DFT results

Germanium-site gallium (next to 5 Ni and 4 Pt) in tetragonal PtNi3Ge2 (P4mm) (1 out of 8) was studied in PBEsol, where its substitution energy equals -0.23 eV.
Nitrogen-site carbon (next to 4 Sc and 2 Zr) in orthorhombic Sc3ZrN4 (Cmmm) (1 out of 16) was studied in MACE-MPA-0 (machine-learned potential), where its substitution energy equals 2.70 eV.
The (100) surface of LaIr2Ga2 (P4/nmm) (8.5 Å film) was studied in PBEsol, where its work function equals 4.01 eV.
A 2D slab of rhombohedral cadmium bromide (R-3m) (layer count 3) was studied in LDA, where its ionization energy equals 7.06 eV.
The (1 0 0) face of orthorhombic Ga5P2Sb3 (Imm2) (film thickness 8.3 Å) was studied in r2SCAN+SOC (remark: doubtful: it includes the strain energy of another functional's geometry), where its surface energy equals 0.60 J/m².
Within LDA, the (1 0 0) face of tetragonal barium peroxide (film thickness 3.8 Å) is found to have a surface energy of 1.02 J/m².
Within HSE06, the (110) surface of MnGa2O4 (C2/m) (14.3 Å film) (remark: not the ground state) is found to have a largest spin moment on one atom of 4.417 μB.
Within r2SCAN, zirconium-site sodium in tetragonal Mg2ScZrAu2Ag2 (P-4m2) (1 out of 4) is found to have a substitution energy of 0.77 eV.
rhombohedral Cd5HgSbSe5 (R3) (pair in the close arrangement) was studied in r2SCAN+D3(BJ)-ATM, where its interaction energy of the pair (negative for attraction) equals -0.824 eV.
Within HSE06, a neutral platinum vacancy defect (next to 4 Mo and 8 Pt) in tetragonal MgMoPt6 (P4/mmm) (32-atom supercell) is found to have a density of states within about 0.4 eV of the Fermi level of 0.454 states/eV per atom.
A neutral selenium vacancy defect (site 5 of 6) in monoclinic Mo2VSe6 (Cm) (27-atom supercell) was studied in r2SCAN+rVV10, where its density of states within about 0.4 eV of the Fermi level equals 0.271 states/eV per atom, its spin polarisation near the Fermi level equals -9.33 %, its net spin moment of the cell equals 0.899 μB and its largest spin moment on one atom equals 0.547 μB.
A neutral hydrogen vacancy defect in monoclinic Na2HOBr (P21/m) (30-atom supercell) was studied in GW (G₀W₀@HSE06), where its calculated gap between filled and empty levels equals 5.568 eV.